DFT results

r2SCAN+rVV10 run on methyl-terminated OSG (SiCOH) with Me/Si ≈ 0.67 (Si27C18O45H54 cell), reaction Si-O + H2S → Si-SH + H-O of one molecule with one Si-O bond, product state for one representative 1.62 Å bond, attacked Si coordinated to 3 O and 1 C, leaving O coordinated to 2 Si at 150° to that bond (remark: the glass is a bond-switching model) finished: d(Si–O) between the attacked and leaving atoms = 3.65 angstrom, distance between the attacked Si and the S of the molecule = 2.14 angstrom, distance between the attacking molecule's sulfur and the transferring hydrogen = 2.52 angstrom, O···H distance (leaving atom to transferred atom) = 0.97 angstrom
r2SCAN+rVV10 run on SiO2 (amorphous), reaction Si-O + CH3OH → Si-OCH3 + H-O of one molecule with one Si-O bond, in the cleavage product of an individual 1.63 Å Si–O bond chosen for a low-lying transition state, target Si bearing 4 O, departing O shared by 2 Si, bridging angle 125° (remark: a learned potential made the glass) finished: d(Si–O) between the attacked and leaving atoms = 3.46 angstrom, distance between the attacked Si and the O of the molecule = 1.63 angstrom, distance between the attacking molecule's oxygen and the transferring hydrogen = 1.68 angstrom, O···H distance (leaving atom to transferred atom) = 0.98 angstrom